Calculations on one H atom on a suspended h-BN monolayer with a V_B whose 3 rim atoms are O-substituted with transition-state theory on rev-vdW-DF2 on r2SCAN+rVV10 geometries (remark: not checked against measurements; the atom probably desorbs more easily than it passes; rough, by a factor of ten or more; no tunnelling) yield a log10 of the rate constant in s⁻¹ for crossing the barrier through the sheet from the landing site at 25 °C of -5.9 and a log10 of the rate constant in s⁻¹ for crossing the barrier through the sheet from the landing site at 400 °C of 3.5. With harmonic transition-state theory on RPBE//rev-vdW-DF2, we obtain for the reaction Al(C2H5)3* → Al(C2H5)2* + C2H5* on Al-terminated γ-TiAl(110) precovered with 2.9 CH3CH(CH3)O per nm² (in-plane cell area 1.37 nm²) (remark: it may split as it lands; the saddle has no imaginary mode on a rigid slab; may be too fast, as any rise to the separated fragments isn't counted; the reactant is unbound in this method, so this means little) a decadic logarithm of the forward rate coefficient in s⁻¹ at 200 °C of 8.3, a decadic logarithm of the forward rate coefficient in s⁻¹ at 300 °C of 8.9 and a decadic logarithm of the forward rate coefficient in s⁻¹ at 400 °C of 9.3.